DFT results

Crystal; Space group; System; Method; Result
C3GeMoTi; P3m1, no. 156; -; PET-MAD-S 1.6 (machine-learned potential); lowest optical phonon at the zone centre (negative if imaginary) 48.56 cm⁻¹
Hf2In2N; R-3m, no. 166; at 4 GPa; r²SCAN; volume 18.1 Å³ per atom
AsBa2KO5; Immm, no. 71; -; r²SCAN; volume 16.1 Å³ per atom
CoNb2; I4/mmm, no. 139; -; HSE; lowest optical phonon at the zone centre (negative if imaginary) 136.2 cm⁻¹
CsI2; C2/m, no. 12; -; HSE; calculated band gap 2.62 eV
CuLiPd6Pt4; I4/mmm, no. 139; -; AM05; density of states within about 0.4 eV of the Fermi level 1.317 states/eV per atom
AgGeHgNaSSe3; P1, no. 1; -; PET-OMat-S (machine-learned potential); volume 27.6 Å³ per atom
O2Sc2Te; P-3m1, no. 164; -; PET-OMAD-S (machine-learned potential); volume 15.5 Å³ per atom
Cs2LiGaCl6; P-3m1; -; r²SCAN; calculated band gap 4.02 eV
Ga7As6Sb; R3m; on the lattice of In7As6Sb; r²SCAN; calculated band gap 0.00 eV
GeO8Ti3; C222, no. 21; -; GGA-PBEsol; bulk modulus 191 GPa
MgTaTi2; Cmmm, no. 65; -; BEEF-vdW; volume 18.7 Å³ per atom
C4Cd3N8Sr; R-3m, no. 166; -; r²SCAN; lattice thermal conductivity across the c axis at 300 K 3.338 W/(m K)
O9Si4Sn; C2, no. 5; -; GGA-PBEsol; static dielectric constant 15.3
Ag4Al5Cu; P-6m2, no. 187; -; GGA-PBEsol; "lowest optical phonon at the zone centre (negative if imaginary) 35.83 cm⁻¹; resistivity from phonons at 300 K (in the basal plane) 10.76 μΩ cm; resistivity from phonons at 300 K (along c) 9.875 μΩ cm; electron-phonon coupling constant λ 0.360; electrons' mean free path at 300 K 14.80 nm"
GeSb2SeTe3; R3m, no. 160; -; rVV10; volume 31.3 Å³ per atom